DFT results

r2SCAN with the gap of HSE06, with independent particles run on Hf4TiSn3O16 (P2) finished: highest principal long-wave refractive index = 2.06, energy of the single oscillator that stands for its dispersion = 9.7 eV